Simulation summary

When ScIn₂AlO₆ (R3) is calculated with PBEsol, the ΔE_f is -2.5 eV atom⁻¹.
When Ta6CN2 (P-31m) (P-31m order with 33% unlike pairs) is calculated with rSCAN (remark: doubtful: it includes the strain energy of another functional's geometry), the energy per atom referenced to the P312 atomic arrangement is 7.111 meV atom⁻¹.